According to r²SCAN, La2Rh2Sn in P4/mbm has a volume per atom of 23.3 Å³ per atom.
According to HSE06, Cr2 Mg1 S8 V2 in #44 has a calculated smallest direct gap of 1.54 eV.
According to PBEsol, La1 Pd5 in #191 (wavelength: 633, thickness: 10) has a lowest plasma energy Ep over electric-field directions of 3.75 eV, a ratio of the second-largest to the largest principal plasma energy of 0.80, a R(633 nm) of 60 %, a −ε1/ε2 at 633 nm of 0.13, a CIE L* of 82 and a CIE a* of -1.
At the r²SCAN level, the Mn7 Ni9 (101) surface in #139 shows an E_surf of 2.34 J m⁻².
At the PBEsol level, the chromium gallium carbide MAX phase (0001) surface shows an E_surf of 2.51 J m⁻².
According to r2SCAN+rVV10, the cobalt triantimonide skutterudite (301) surface (no spin) (remark: may be polar) has an E_surf of 1.25 J m⁻².
At the an optimally tuned hybrid (PBE-based) level, Er1 O2 Rb1 in #166 (remark: 4f levels left out) shows a calculated lowest direct band gap minus fundamental band gap from the optimally tuned hybrid of 0.22 eV, an optimally tuned short-range exact-exchange fraction of 26.5 % and a second central moment of the Wannier function used in the tuning procedure of 1.35 Å².
At the DD-RSH-CAM with spin-orbit coupling level, Cd1 Mg1 Se4 Zn2 in #121 shows a calculated Eg of 2.91 eV.